Computed values

Cd2MnICl5 [Cm] / r²SCAN+rVV10 / average distance from I to its 3 nearest neighbors 2.888 Å / average distance from Cl to its 3 nearest neighbors 2.622 Å
Ca2CdIBr5 [Cm] / r²SCAN+D3(BJ) / average distance from I to its 3 nearest neighbors 3.009 Å / average distance from Br to its 3 nearest neighbors 2.874 Å
CdSn2I3Br3 [Cm] / rVV10 / average distance from I to its 3 nearest neighbors 3.132 Å / average distance from Br to its 3 nearest neighbors 3.016 Å
Bi4Se4ICl3 [Cm] / r²SCAN+D3(BJ) / average distance from I to its 3 nearest neighbors 3.241 Å / average distance from Cl to its 3 nearest neighbors 2.936 Å